DFT results

N2H4* dissociation to NH2NH* + H* at the (10-11) surface of ruthenium
functional: RPBE//rev-vdW-DF2
remark: not checked against measurements
ΔE of reaction with adsorbates at infinite separation: -0.71 eV

reaction Mo(C6H6)* → Mo(cyclo[CCHCHCHCHCH])* + H* on Mo(111)
functional: RPBE//rev-vdW-DF2
remark: this method puts whole depositions too far uphill
ΔE of reaction with adsorbates at infinite separation: 0.25 eV